Calculated properties

At the PBE+D3(BJ) level, WMoS2Se2 (Pm) (-1.5% biaxial strain in the (001) plane, other dimensions held) shows a hole effective mass (harmonic mean over directions) of 0.901 m0, a strain energy per atom of 7.304 meV per atom and a mean biaxial stress (tension positive) of -4.136 GPa.
At the PBE level, ordered Sn0.0625Ge0.0625Si0.875 (#111) shows a hole effective mass (harmonic mean over directions) of 0.209 m0.